| Formula | Case | Theory | Remark | Result |
|---|---|---|---|---|
| 1.5×10²¹ cm⁻³ As-doped Si3Ge (P-4m2 host, Si-site dopant fraction 4.17%) | ordered alloy, periodic array of neutral dopants, site beside 2 Si and 2 Ge, at the undoped r2SCAN lattice, site symmetry mm2, no spin-orbit coupling | DFT (r2SCAN) | the same calculation in HSE06 missed its lab check; another form is close in energy, and other methods may prefer it | optical effective mass along c (undoped host with as many electrons in rigid bands) 0.491 m_e; optical effective mass perpendicular to c (undoped host with as many electrons in rigid bands) 0.447 m_e |
| ZnO:La (P63mc, [La] = 2.6×10²¹ cm⁻³, 6.25% of Zn sites) | non-SOC calculation, ordered array of neutral impurities, host at its undoped r2SCAN lattice constants | DFT (r2SCAN) | the same calculation in HSE06 missed its lab check | optical effective mass along c (undoped host with as many electrons in rigid bands) 0.570 m_e; optical effective mass perpendicular to c (undoped host with as many electrons in rigid bands) 0.592 m_e |
| InGaZnO4 in the R3m structure with 25% La occupancy of the Zn positions (dopant density 3.1×10²¹ cm⁻³) | periodically doped crystal, Ga and Zn segregated by layer, neutral dopants, cell held at the pristine r2SCAN size and shape, no spin-orbit interaction | TASK on r2SCAN geometries | the same calculation in HSE06 missed its lab check | optical effective mass along c (undoped host with as many electrons in rigid bands) 1.07 m_e; optical effective mass perpendicular to c (undoped host with as many electrons in rigid bands) 0.549 m_e |
| 4H-SiC (P63mc) doped with 3.8×10²⁰ cm⁻³ N (0.781% of the C sublattice) | neutral dopant in a periodic supercell, hexagonal site with 4 Si neighbors, undoped r2SCAN lattice parameters, 3m site symmetry, without SOC | DFT (r2SCAN) | the same calculation in HSE06 missed its lab check; another form is close in energy, and other methods may prefer it | optical effective mass along c (undoped host with as many electrons in rigid bands) 0.450 m_e; optical effective mass perpendicular to c (undoped host with as many electrons in rigid bands) 0.389 m_e |
| bismuth-doped 4H-SiC (P6_3mc) containing 1.0×10²¹ cm⁻³ of substitutional Bi_C (2.08% of that sublattice) | neutral dopant in a periodic supercell, hexagonal site with 4 Si neighbors, undoped r2SCAN lattice parameters, 3m site symmetry, without SOC | HSE06 on r2SCAN geometries | this method missed its lab check; another form is close in energy, and other methods may prefer it | optical effective mass along c (undoped host with as many electrons in rigid bands) 0.616 m_e; optical effective mass perpendicular to c (undoped host with as many electrons in rigid bands) 0.364 m_e |
| InGaZnO4 (R3m) with Ce on 11.1% of the Ga sites (1.4×10²¹ cm⁻³) | crystal with Ga and Zn in separate layers, periodic array of neutral dopants, at the undoped r2SCAN lattice, no spin-orbit coupling | DFT (r2SCAN) | the same calculation in HSE06 missed its lab check; dopant states pin the Fermi level, so the carrier count is an estimate | optical effective mass along c (undoped host with as many electrons in rigid bands) 0.330 m_e; optical effective mass perpendicular to c (undoped host with as many electrons in rigid bands) 0.332 m_e |
| 2H-MoSe2 (P63/mmc) with As on 6.25% of the Se sites (2.0×10²¹ cm⁻³) | bulk layered crystal, periodic array of neutral dopants, at the undoped r2SCAN+rVV10 lattice, no spin-orbit coupling | r2SCAN on r2SCAN+rVV10 geometries | the same calculation in HSE06 missed its lab check | optical effective mass along c (undoped host with as many holes in rigid bands) 1.53 m_e; optical effective mass perpendicular to c (undoped host with as many holes in rigid bands) 0.905 m_e |
| GaN:Zn (P63mc, [Zn] = 2.7×10²¹ cm⁻³, 6.25% of Ga sites) | non-SOC calculation, ordered array of neutral impurities, host at its undoped r2SCAN lattice constants | LAK on r2SCAN geometries | the same calculation in HSE06 missed its lab check | optical effective mass along c (undoped host with as many holes in rigid bands) 1.44 m_e; optical effective mass perpendicular to c (undoped host with as many holes in rigid bands) 1.46 m_e |